Compound	Case	Method	Remark	Shift of the onset of the O K-edge absorption (relative to the same atom without the defect) [eV]	Shift of the centroid of the O K-edge absorption (relative to the same atom without the defect) [eV]
a-InGaZnO4 (low density, 4.75 g/cc)	O atom (neighbours Zn at 1.83 Å (which has 3 O), Ga at 1.88 Å (4 O), In at 2.08 Å (4 O); 3.21 Å from the defect) at an O vacancy (charge +2; the missing O was bonded to 2 In and 1 Zn; nearest metals Zn at 2.4 Å, Zn at 2.8 Å, In at 2.9 Å, Ga at 3.9 Å and Zn at 4.0 Å)	LAK with a full core hole on r2SCAN geometries	such values missed their lab check; a learned potential made the glass; includes a lasting rearrangement of the glass	-0.13	0.08